[MACE-MPA-0 (machine-learned potential)] trigonal Au3 In1 Ni3 Sn5 (No. 156), neutral Ni vacancy (V(Ni)) (site 2 of 3), 36-atom cell, chemical potentials of the pure elements: E_form = 0.69 eV
[SCAN] monoclinic Sr1 Te4 Y2 (No. 10), neutral Sr vacancy (V(Sr)), 28-atom cell, chemical potentials of the pure elements (remark: doubtful: it includes the strain energy of another functional's geometry): E_form = 5.36 eV
[r2SCAN+rVV10] rhombohedral Al4 Co2 Rh1 (No. 166), neutral Rh vacancy (V(Rh)), 28-atom cell, chemical potentials of the pure elements: E_form = 2.82 eV
[PBEsol] triclinic Pb6 S1 Se4 Te1 (No. 1), neutral Te-on-Se antisite (Te(Se)) (site 4 of 4), 36-atom cell, chemical potentials of the pure elements: E_form = 0.44 eV
[r2SCAN+rVV10] monoclinic Cr5 K1 Se8 (No. 12), neutral Se vacancy (V(Se)) (site 4 of 4), 28-atom cell, chemical potentials of the pure elements (remark: doubtful: it includes the strain energy of another functional's geometry): E_form = 2.68 eV
[PET-OMat-S (machine-learned potential)] monoclinic Pd2 Se3 Te1 (No. 7), neutral Pd vacancy (V(Pd)) (next to 4 Se and 2 Te), 24-atom cell, chemical potentials of the pure elements: E_form = 0.79 eV
[HSE06] Sr3Ir4Sn4 (I-42m), neutral H interstitial, 33-atom cell, from the pure elements (remark: doubtful: it includes the strain energy of another functional's geometry): E_form = -0.24 eV
[SevenNet-l3i5 (machine-learned potential)] rhombohedral C1 Ge6 (No. 160), neutral Ge vacancy (V(Ge)) (site 4 of 12), 42-site supercell, μ_C at the C-rich limit: E_form = 0.62 eV
[GAM] trigonal Hf4 Se10 Ti1 (No. 164), neutral Se vacancy (V(Se)) (site 5 of 5), 45-atom cell, chemical potentials of the pure elements (remark: doubtful: it includes the strain energy of another functional's geometry): E_form = 2.49 eV
[PBEsol] cubic Ag1 Al1 Ba1 H6 (No. 216), neutral Ag vacancy (V(Ag)), 36-atom cell, chemical potentials of the pure elements: E_form = 0.00 eV
[LDA] tetragonal Br1 Cl2 Mn1 Rb1 (No. 140), neutral Mn vacancy (V(Mn)), 40-atom cell, chemical potentials of the pure elements (remark: doubtful: it includes the strain energy of another functional's geometry): E_form = 1.80 eV
[r2SCAN] tetragonal Ag5 Mg1 Y2 (No. 139), neutral Ag vacancy (V(Ag)) (next to 8 Ag, 4 Mg and 2 Y), 32-atom cell, chemical potentials of the pure elements: E_form = 0.93 eV
[HSE06] orthorhombic Cd2 Hg2 Se1 Te3 (No. 38), neutral Se-on-Hg antisite (Se(Hg)), 32-atom cell, chemical potentials of the pure elements (remark: doubtful: it includes the strain energy of another functional's geometry): E_form = 1.79 eV
[r2SCAN] tetragonal Hg1 Na2 Se2 (No. 139), neutral Hg-on-Se antisite (Hg(Se)), 25-atom cell, chemical potentials of the pure elements (remark: doubtful: it includes the strain energy of another functional's geometry): E_form = 1.70 eV
[PET-OMat-S (machine-learned potential)] tetragonal Co1 Ga6 La1 (No. 123), neutral La-on-Co antisite (La(Co)), 32-atom cell, chemical potentials of the pure elements: E_form = 3.14 eV
[optB88-vdW] Sc4Pt2AgZn (R-3m), neutral Sc-on-Pt antisite, 32-atom cell, from the pure elements (remark: doubtful: it includes the strain energy of another functional's geometry): E_form = 3.49 eV
[r2SCAN+rVV10] Cr3HfTi2N6 (P3m1), neutral N vacancy (site 4 of 6), 48-atom cell, from the pure elements (remark: doubtful: it includes the strain energy of another functional's geometry): E_form = 3.02 eV
[r2SCAN+D4] orthorhombic Ba1 La1 N1 O1 (No. 26), neutral La vacancy (V(La)), 32-atom cell, chemical potentials of the pure elements (remark: doubtful: it includes the strain energy of another functional's geometry): E_form = 7.49 eV
[PET-MAD-S 1.6 (machine-learned potential)] monoclinic Al1 In1 P2 (No. 8), neutral In vacancy (V(In)) (site 3 of 3), 36-atom cell, chemical potentials of the pure elements: E_form = 2.99 eV
[r2SCAN+SOC] tetragonal Ag4 Ca1 Y3 (No. 123), neutral Y vacancy (V(Y)) (site 3 of 3), 32-atom cell, chemical potentials of the pure elements (remark: doubtful: it includes the strain energy of another functional's geometry): E_form = 2.32 eV
[r2SCAN] rhombohedral C2 Li1 O6 Sc1 (No. 148), neutral C vacancy (V(C)), 30-atom cell, chemical potentials of the pure elements: E_form = 7.76 eV
[LDA] monoclinic Ge3 Mo5 Si3 Ti5 (No. 8), neutral Mo-on-Ti antisite (Mo(Ti)) (next to 3 Ge, 1 Mo and 2 Si), 32-atom cell, chemical potentials of the pure elements (remark: doubtful: it includes the strain energy of another functional's geometry): E_form = 1.34 eV
[r2SCAN+rVV10] triclinic Mg1 Pb3 S3 Se1 (No. 1), neutral Pb vacancy (V(Pb)) (site 1 of 3), 32-atom cell, chemical potentials of the pure elements: E_form = 2.45 eV
[MACE-MPA-0 (machine-learned potential)] cubic Ni1 Rh1 Sc1 Y1 (No. 216), neutral Rh-on-Y antisite (Rh(Y)), 32-atom cell, chemical potentials of the pure elements: E_form = 1.29 eV